Computed values

compound  system  theory  remark  binding energy E<sub>b</sub> of the hafnium 4f7/2 level with respect to the vacuum level of the surface without adsorbates (calibrated to one measured line) [eV]
bare monoclinic HfO2(-111)  surface Hf atom (bonded to 5 O, and to F of the adsorbate; 1.0 Å below the adsorbate-free surface's top heavy atom) beside the adsorbed product of the step MoF6 → MoF5* + F*, coverage 0.76 per nm²  HSE06 ΔSCF on r2SCAN+rVV10 geometries  its lab check passed, but had no case like this; its calibration, in a metal, may not carry over; the product may have lower forms; less sure for a transition metal in a compound  22.14